At the RPBE level, H diffusion along the coincidence interface of Mo(110) with Si-terminated 3C-SiC(111) (matched at 6:5 surface cells, rotated by 19.5°, SiC strained by 2.3% and 0.2%) (remark: the same calculation in r2SCAN missed its lab check; an idealized interface) shows an energy of the substitutional H above the most stable state of H there of 0.85 eV and an energy of the interstitial H above the most stable state of H there of 0.00 eV.

At the r²SCAN level, the recoil ejection of SiI from the surface of slab of Si(100)-(2×1) with each dimer atom capped by one H and 6.8 caps per nm² subsequently exchanged for I (surface-normal impulse toward the vacuum on all of SiI, linked to the slab by 3 Si–Si bonds, its Si located 2.45 Å below the uppermost atom, 1.18 nm² cell at 0 K) shows a mean length of its Si-Si bonds to the surface (before the kick) of 2.39 Å, a Si-I bond length within the group (before the kick) of 2.46 Å and a total Bader charge of the group (before the kick) of -0.03 e.

According to PBEsol ΔSCF on r²SCAN geometries, an O atom (bonded to 2 W at 2.03 to 2.45 Å and 2 Hf at 2.12 to 2.35 Å; 2.4 Å from the defect's centre; 1.7 Å into the orthorhombic Hf0.5Zr0.5O2 from the electrode's outer plane that the polarization points away from) at interstitial H (0.9 Å outside the electrode's outer plane that the polarization points away from) in a stack of o-phase Hf0.5Zr0.5O2 with W(001) top and bottom electrodes and 6.0 added O per nm² (remark: atoms' shifts narrowly missed their lab check; one small model of the interface; the stack has a lower, rebuilt form; the shift's zero is unsure by a few tenths of an eV) has a core-level O 1s binding-energy shift (relative to the mean line 3 to 5.5 Å from the metal in the orthorhombic Hf0.5Zr0.5O2 without the defect) of -0.54 eV, an initial-state part of the O 1s shift (relative to the mean line 3 to 5.5 Å from the metal in the orthorhombic Hf0.5Zr0.5O2 without the defect) of 0.10 eV and a final-state (screening) part of the O 1s shift (relative to the mean line 3 to 5.5 Å from the metal in the orthorhombic Hf0.5Zr0.5O2 without the defect) of -0.64 eV.

According to r²SCAN on HSE06 geometries, a pair made of a Ga vacancy defect and a Sn-on-Ga substitution in zincblende AsGa (charge q = 0, electron spin 1, symmetry ≈ Cs) (remark: probably depends on the cell's size) has a net spin on all the As atoms of 1.73 electrons, a net spin on all the Ga atoms of 0.26 electrons and a net spin on all the Sn atoms of 0.01 electrons.

At the ωB97X-D3(BJ) level, the precursor complex in the gas-phase ligand metathesis of Co(CH2CHCH2)(CO)3 with Al(CH3)3 giving Co(CH3)(CO)3 and Al(CH2CHCH2)(CH3)2 (calculated as a singlet) shows a Co-C distance (bond that the reaction breaks) of 2.01 Å, a Co-C Mayer bond order (bond that the reaction breaks) of 1.95, a Al-C distance (bond that the reaction breaks) of 1.97 Å, a Al-C Mayer bond order (bond that the reaction breaks) of 1.06, a Co-C distance (bond that the reaction forms) of 3.79 Å and a Co-C Mayer bond order (bond that the reaction forms) of 0.00.

According to r²SCAN, a pair made of an Y vacancy defect and a N-on-O substitution in cubic O3Y2 (charge +1, C1 symmetry, local vibrational mode: the 2nd highest of 3 found about its light atoms, an asymmetric O-N-O stretch) (remark: its lab check passed, but had no case like this; the defect has a further local mode, which wasn't calculated) has a harmonic wavenumber of 848 cm-1 and a harmonic wavenumber (¹⁵N in place of ¹⁴N at the defect's N) of 832 cm-1.

According to optB88-vdW//rev-vdW-DF2, the dissociation of adsorbed SiH3N(CH3)2 into adsorbed N(CH3)2 and SiH3 on Si-terminated NbSi2(10-12) with 6.5 preadsorbed Br atoms per nm² (slab area 1.53 × 10⁻¹⁴ cm² per cell) (remark: the same calculation in rev-vdW-DF2 missed its lab check on clean surfaces' barriers; the surface itself rearranges; it binds differently on the clean surface) has an energy of the transition state less that on the clean surface, both relative to the gas of 2.69 eV.

At the r²SCAN molecular dynamics level, the recoil ejection of AlF from the surface of F/Al(100) at a coverage of 0.8 atoms/nm² (recoil of 3.124 eV along the outward normal given to the entire AlF group with the ligands it shares with neighbours, 8 Al–Al and 1 F–Al surface bonds, Al 1.16 Å beneath the top atom, cell area 1.27 nm², 0 K, one trajectory) shows a rise of the AlF (at 15.23 fs) of 0.53 Å, a rise of the AlF (at 30.71 fs) of 1.02 Å, a rise of the AlF (at 48.32 fs) of 1.52 Å, a rise of the AlF (at 68.95 fs) of 2.04 Å, a rise of the AlF (at 90.76 fs) of 2.51 Å and a rise of the AlF (at 121.82 fs) of 3.04 Å.

At the r²SCAN-D4/SMD//B3LYP-D4 level, Cl2 + SiH(OSiH3)3 → HCl + SiCl(OSiH3)3 (in water) (1 M undissociated species in pure water, implicit solvent only) (remark: checked against only a few measurements) shows a Gibbs energy of reaction at 25 °C of -290.5 kJ/mol.

At the optB88-vdW//rev-vdW-DF2 level, Co(iPr-amd)2 adsorbed on Si-terminated CoSi2(111) precovered with 4.0 I per nm² (1.49 nm² cell, iPr-amd: N,N'-diisopropylacetamidinate) (remark: the same calculation in rev-vdW-DF2 missed its lab check on clean surfaces; the clean surface was searched harder than the layer; it binds differently on the clean surface) shows a change in adsorption energy from the clean surface (positive if weaker) of 0.89 eV.

According to B3LYP-D4/C-PCM, the initial intermediate in aqueous-phase Sn–O bond breaking by HF2⁻ in the Sn(OH)3–OSn(OH)3 cluster model of SnO2 (4 further explicit waters, etchant at 1 mol/L, a path on which the metal first binds the new group; at this point: with the bond whole and a new group other than water on the metal) has a Sn-O distance (bond to the leaving group) of 2.133 Å, a Sn-F distance (new bond) of 2.026 Å and an angle between the new bond and the bond to the leaving group of 89 degrees.

According to DD-r²SCAN, an O vacancy defect in rhombohedral AlLaO3 (space group No. 167) (N↑ − N↓ equivalent to 0 μB at q = +2 and 1 μB at q = +1) (remark: such values missed their lab check) has a vertical emission energy if radiative (electron capture at charge +2) of 0.97 eV, a vertical photoionization energy (electron release from charge +1) of 3.50 eV, a vertical emission energy if radiative (hole capture at charge +1) of 2.75 eV and a vertical photoionization energy (hole release from charge +2) of 5.27 eV.

According to ωB97M-V/SMD//B3LYP-D4, HF2⁻-mediated Si–Sn bond scission in the SiGeSn model cluster SiH2(OH)-SnH3 in water (3 additional explicit H₂O, etchant at 1 mol L⁻¹, associative reaction path) (remark: this method missed its lab check; no saddle was found, so a constrained structure stands in for it) has an electronic energy of the first transition state relative to the separated reactants (Si-F forms) of -17.1 kJ/mol.

According to r²SCAN, Cu substituting for Ru at the Σ5 (210)[001] symmetric tilt grain boundary in CsCl-type RuAl (substituting for Ru 1.6 Å from the boundary plane, one solute atom per 1.19 nm²) (remark: not checked against measurements) has a segregation energy from a substitutional site in bulk RuAl (negative if bound) of 0.34 eV.

At the PBEsol level, the band of the bend of OH bonded to two Zn (the higher in wavenumber of 2 such; one mode per cell) at the reacting site before the step O-H* + O-WF5* → (O)2WF4* + HF (earlier: WF6 binds at O-H and loses F as HF) on amorphous InGaZnO4 surface carrying 6.9 × 10¹⁴ OH/cm² (computational cell 1.2 nm² in area) (remark: such values missed their lab check in r2SCAN+rVV10; one small patch, and a learned potential made the glass) shows a harmonic wavenumber of 883 cm-1.

According to LAK on r²SCAN geometries, an H atom (neighbours Zn at 1.63 Å (which has 3 O), Ga at 1.76 Å (4 O); nearest O at 2.32 and 2.57 Å) at an O vacancy holding two H (charge +2; as one H on metal and a hydroxyl; the missing O was bonded to 2 Ga and 2 Zn; nearest metals Ga at 1.9 Å, Zn at 1.9 Å, Ga at 2.4 Å, Zn at 2.5 Å and Zn at 3.3 Å) in gallium zinc oxide (amorphous, 2 Ga per 1 Zn) (remark: such values missed their lab check, which had only other elements; a learned potential made the glass) has a quadrupole coupling C_Q of ²H of 0.078 MHz and a field-gradient asymmetry η of 0.25.